Ba2CuPtF2 [R3m] / r²SCAN / volume 22.4 A^3/atom
Ag2 Th1 [#191] / PBEsol / formation enthalpy -0.18 eV/atom
RbTlBaCr2O8 [R3m] / HSE06 / calculated lowest direct bandgap 3.97 eV
TiP [P63/mmc] / PBEsol / intrinsic resistivity at 300 K 23.4 μΩ·cm
F9 Hg6 Ta1 Te4 [#156] / r2SCAN with independent particles and HSE06's gap, at 589 nm / birefringence at 589 nm (if below the direct band gap) 0.048 / refractive index n at 589 nm (below the direct band gap) 2.48
Br1 Nb1 Se1 [#186] / optB86b-vdW / magnetic moment per atom 0.00 μB per atom
Bi2 S3 [#186] / r2SCAN+D4 / crystal density 6.46 g/cm3 / energy relative to the most stable decomposition products 31 meV/atom; vs observed: Bi2 S3 (bismuthinite, Pnma): density 6.78 g/cm³
Bi2 Sb2 Se3 Si2 [#164] / r2SCAN+D4 / magnetic moment per atom 0.00 μB per atom
Cs3Au3Sb2 [R-3m], temperature: 600, carriers: holes, doping: 19 / derived from strained cells' stresses (r2SCAN+rVV10) / longitudinal sound velocity 2.1 km/s
LiBrO3·H2O [#1] / rev-vdW-DF2 / magnetic moment per atom 0.00 μB per atom
ThAuPo [P4/nmm] / r²SCAN / magnetic moment per atom 0.00 μB per atom
Ac1 Bi1 O2 Se1 [#38] / r2SCAN, of the electrons alone, at long wavelengths / refractive index 2.534 / birefringence magnitude 0.129